{"formula": "δ-MoN", "sg": "P63mc", "case": "Al substituting for Mo (site 1 of 2), 1 in 16", "xc": "r2SCAN", "D(E) averaged from about 0.4 eV below to about 0.4 eV above EF [states/eV per atom]": 0.408}
{"formula": "HfCuZn", "sg": "P-6m2", "case": "neutral Cu-on-Hf antisite, 36-atom cell", "xc": "PBEsol", "D(E) averaged from about 0.4 eV below to about 0.4 eV above EF [states/eV per atom]": 0.622}
{"formula": "Sr4SbP2", "sg": "I-42d", "xc": "PBEsol", "D(E) averaged from about 0.4 eV below to about 0.4 eV above EF [states/eV per atom]": 0.763}
{"formula": "ScNi2Cu4", "sg": "I4/mmm", "case": "Ta substituting for Sc, 1 in 4", "xc": "PBEsol", "D(E) averaged from about 0.4 eV below to about 0.4 eV above EF [states/eV per atom]": 0.710}
{"formula": "Yb5Au3", "sg": "I4/mcm", "xc": "HSE06", "D(E) averaged from about 0.4 eV below to about 0.4 eV above EF [states/eV per atom]": 0.460}
{"formula": "PtPd3In4", "sg": "R3", "case": "neutral palladium self-interstitial (Pd(i)), 32-atom supercell", "xc": "HSE12", "D(E) averaged from about 0.4 eV below to about 0.4 eV above EF [states/eV per atom]": 0.224}
{"formula": "Ba2IrCuO6", "sg": "Fm-3m", "xc": "r2SCAN", "remark": "doubtful", "D(E) averaged from about 0.4 eV below to about 0.4 eV above EF [states/eV per atom]": 0.324}
{"formula": "Pd5Au2Al", "sg": "I4/mmm", "case": "neutral Al vacancy, 32-atom cell", "xc": "r2SCAN", "D(E) averaged from about 0.4 eV below to about 0.4 eV above EF [states/eV per atom]": 0.752}
{"formula": "ZnBa2CuO4", "sg": "P4/mmm", "xc": "PBEsol+D3(BJ)", "D(E) averaged from about 0.4 eV below to about 0.4 eV above EF [states/eV per atom]": 0.101}
{"formula": "LaRu2Zn2C", "sg": "P4/mmm", "case": "substitutional boron on the carbon site (B(C)), 1-in-4 replacement", "xc": "r2SCAN", "D(E) averaged from about 0.4 eV below to about 0.4 eV above EF [states/eV per atom]": 0.470}
{"formula": "Rh5GaS8", "sg": "I-4m2", "case": "neutral Rh vacancy (6-fold site), 28-atom cell", "xc": "HSE06", "remark": "doubtful: the run may have ended in a false, metastable or unconverged electronic or spin state", "D(E) averaged from about 0.4 eV below to about 0.4 eV above EF [states/eV per atom]": 0.218}
{"formula": "Zr6RuTe2", "sg": "P31m", "xc": "HISS", "D(E) averaged from about 0.4 eV below to about 0.4 eV above EF [states/eV per atom]": 0.511}
{"formula": "IrCoNi4Al6", "sg": "I4mm", "case": "neutral cobalt on the nickel site (Co(Ni)) (site 1 of 4), 24-atom supercell", "xc": "LDA", "D(E) averaged from about 0.4 eV below to about 0.4 eV above EF [states/eV per atom]": 0.500, "M_tot per cell [Bohr magnetons]": 0.001, "largest on-site spin moment [Bohr magnetons]": 0.001}
{"formula": "Hf2Cr3Al", "sg": "R-3m", "case": "substitutional germanium on the aluminum site (Ge(Al)), 1-in-4 replacement", "xc": "PBEsol", "D(E) averaged from about 0.4 eV below to about 0.4 eV above EF [states/eV per atom]": 1.058}
{"formula": "TiVMo6", "sg": "P4/mmm", "case": "W substituting for V, 1 in 4", "xc": "r2SCAN", "D(E) averaged from about 0.4 eV below to about 0.4 eV above EF [states/eV per atom]": 0.587}
{"formula": "Pt2PdNi9", "sg": "P4/mmm", "case": "neutral nickel vacancy (V(Ni)) (site 3 of 4), 48-atom supercell", "xc": "r2SCAN", "D(E) averaged from about 0.4 eV below to about 0.4 eV above EF [states/eV per atom]": 1.125, "spin polarisation near the Fermi level [%]": -72.70, "M_tot per cell [Bohr magnetons]": 33.23, "largest on-site spin moment [Bohr magnetons]": 0.981}
{"formula": "Mg2Pt4AlSi3", "sg": "P-4m2", "case": "neutral silicon on the magnesium site (Si(Mg)), 40-atom supercell", "xc": "HSE06", "D(E) averaged from about 0.4 eV below to about 0.4 eV above EF [states/eV per atom]": 0.329}
{"formula": "Sr2RuRhSi2", "sg": "P-4m2", "case": "neutral boron interstitial (B(i)), 24-atom supercell", "xc": "HSE06", "D(E) averaged from about 0.4 eV below to about 0.4 eV above EF [states/eV per atom]": 0.317}
{"formula": "Ti2NbSn", "sg": "P4/mmm", "case": "substitutional tantalum on the titanium site (Ta(Ti)), 1-in-16 replacement", "xc": "HSE06", "D(E) averaged from about 0.4 eV below to about 0.4 eV above EF [states/eV per atom]": 0.618}
{"formula": "TiMo5Al2", "sg": "R-3m", "case": "neutral molybdenum vacancy (V(Mo)) (next to 4 Al, 9 Mo and 1 Ti), 32-atom supercell", "xc": "HSE06", "D(E) averaged from about 0.4 eV below to about 0.4 eV above EF [states/eV per atom]": 0.585}
{"formula": "LaLu5N6", "sg": "C2/m", "xc": "WC", "D(E) averaged from about 0.4 eV below to about 0.4 eV above EF [states/eV per atom]": 0.074}
{"formula": "BaCu2Al3", "sg": "Cmcm", "case": "substitutional zinc on the copper site (Zn(Cu)), 1-in-8 replacement", "xc": "r2SCAN", "D(E) averaged from about 0.4 eV below to about 0.4 eV above EF [states/eV per atom]": 0.249}
{"formula": "La2Ga2Sn", "sg": "P4/mbm", "case": "substitutional silicon on the gallium site (Si(Ga)), 1-in-12 replacement", "xc": "PBEsol", "D(E) averaged from about 0.4 eV below to about 0.4 eV above EF [states/eV per atom]": 0.598}
{"formula": "NbMoPt14", "sg": "P4/mmm", "case": "neutral platinum vacancy (V(Pt)) (site 4 of 5), 32-atom supercell", "xc": "r2SCAN", "D(E) averaged from about 0.4 eV below to about 0.4 eV above EF [states/eV per atom]": 0.823}